At the r²SCAN+rVV10 level, BaGeTe2 (C2/c, monoclinic) shows a formation enthalpy of -0.98 eV atom⁻¹.

At the r²SCAN level, Sc$_{5}$NiGa$_{4}$ (P4/mmm) shows a Sc 3d orbital occupancy per atom of 1.9, a DOS-weighted average of E − E$_{F}$ over occupied Sc 3d states of -2.01 eV, a Ni 3d orbital occupancy per atom of 8.8, a DOS-weighted average of E − E$_{F}$ over occupied Ni 3d states of -2.11 eV, a Ga 4s orbital occupancy per atom of 1.2 and a DOS-weighted average of E − E$_{F}$ over occupied Ga 4s states of -6.77 eV.